Computed values

With PBEsol on rescaled r2SCAN geometries, we obtain for a neutral Mo-site vacancy in molybdenum disilicide (MoSi₂) (I4/mmm, tetragonal) (μ_Mo taken from the elemental phase) (remark: not checked against measurements; vacancy energies converge slowly with the cell's size in this crystal) a defect formation energy of 3.86 eV. With r2SCAN+rVV10 on rescaled r2SCAN geometries, we obtain for a neutral Ti-site vacancy in TaTiN₂ (I4₁/amd, tetragonal) (μ_Ti taken from the elemental phase) (remark: not checked against measurements; the real crystal is probably full of vacancies, unlike this ideal one) a defect formation energy of 1.18 eV.